DFT results

1. PdPtSi2 (palladium platinum silicide) (space group #31): DFT (LDA) (remark: doubtful: it includes the strain energy of another functional's geometry) mixing energy relative to PtSi and PdSi in the Pnma structure -10.53 meV per atom